First-principles data

When W at the Σ19 (331)[1-10] symmetric tilt grain boundary in fcc Cu (one solute atom per 1.11 nm²) is calculated with RPBE (remark: the same calculation in r2SCAN missed its lab check), the solute segregation energy to the lowest-energy site from a substitutional site in bulk Cu (negative if bound) is -0.27 eV.